tetragonal Mn2AlGe [I4mm] by r2SCAN -> volume 13 A^3/atom
tetragonal ordered SrS0.5Te0.5 [P4/mmm] by PBEsol+D3(BJ) -> volume 30 A^3/atom
monoclinic ordered KC2N2I0.5Br0.5 [C2/m] by AM05 -> volume 26 A^3/atom
monoclinic ordered In0.5Ga0.5As0.25P0.75 [C2] by PET-OMAD-S (machine-learned potential) -> volume 23 A^3/atom